Simulation summary

Crystal & Case & Method & Remark & Result \\
\hline
alpha-germanium & complex formed by substitutional nitrogen and substitutional phosphorus, at the measured lattice, charge 0, C3v symmetry, local vibrational mode: the 3rd highest of 3 & r2SCAN meta-GGA & - & harmonic wavenumber 300 cm-1; harmonic wavenumber (64-site cell, one k-point) 303 cm-1 \\
amorphous In-Ga-Zn oxide (In:Ga:Zn = 3:1:2) & O atom (bonded to 3 In; 2.08 Å from the defect) at interstitial H (charge -1; as a hydroxyl; nearest metals Zn at 2.3 Å, In at 2.4 Å, In at 2.7 Å, In at 2.8 Å and In at 3.0 Å) & LAK on r²SCAN geometries & such values missed their lab check; a learned potential made the glass; metals trap two of the electrons, and in HSE06 such forms are almost never as stable as charge +1; includes a lasting rearrangement of the glass & quadrupole coupling C_Q of ¹⁷O 5.01 MHz \\
clean Ru(0001) surface & inhibitor layer of methoxytrimethylsilane (bound by SiMe3(OMe) → SiC4H11O* + ½ H2), 0.6 molecules per nm² in a 1.57 nm² surface cell & r²SCAN+rVV10 & - & work function 4.23 eV \\
amorphous Ga2O3 with one added Cu atom & total charge +2, E_F halfway between the band edges, sample mean over cells with the metal at each cell's lowest-energy site & r²SCAN+rVV10 on r²SCAN geometries & not checked against measurements; a learned potential made the glass; the glass settled further in some cells & solution energy (against bulk Cu) -0.95 eV; solution energy (against a free Cu atom) -5.08 eV \\